Computed values

transition state of the gas-phase oxygen transfer Co(CO)2(NO) + N2O → CoO(CO)2(NO) + N2, triplet channel, reaction step 1 of 2
functional: ωB97X-D3(BJ)
remark: spin-contaminated
absolute value of the imaginary frequency: 267 cm⁻¹
sum of Hirshfeld charges on the atoms of the first reactant: 0.41 e
net spin population (α − β) on the first reactant moiety: 1.11